Sr2NF [R-3m, No. 166] was studied in r²SCAN+rVV10, where its total (electronic + ionic) dielectric constant equals 19.
PdZr2S4 [Cm] was studied in HSE06, where its theoretical smallest direct band-gap energy Eg,dir equals 1.07 eV.
Within r²SCAN+rVV10, TlLaSe2 [P63/mmc, No. 194] is found to have a density of 6.55 g/cm3, a ΔE vs. competing phases of 7 meV/atom and an energy of cohesion of 4.63 eV per atom.
YGeH [Cmcm, No. 63] was studied in r2SCAN, where its heat of formation equals -0.8 eV per atom.
Within r²SCAN+D4, Li4SeBr2 [R3m] (remark: without LO-TO splitting) is found to have an ω_max(Γ) of 387 cm^-1.
Within vdW-DF-cx, Ga4Se3S [P3m1, No. 156] is found to have a V/N of 24 Å3/atom.
CsPb2Ta3O10 [Amm2] (gap: HSE06, wavelength: 589, thickness: 500) was studied in r²SCAN with independent particles and HSE06's gap, where absorption reaches 1 per μm (remark: by direct transitions alone, 1.37 eV above the indirect gap), where its optical absorption edge taken at α = 1 μm⁻¹ equals 4.95 eV.
Within r²SCAN+rVV10 with independent particles and HSE06's gap, where absorption reaches 1 per μm, KSn2Br5 [I4/mcm, No. 140] (remark: by direct transitions alone, 0.27 eV above the indirect gap) is found to have an optical absorption edge taken at α = 1 μm⁻¹ of 3.24 eV.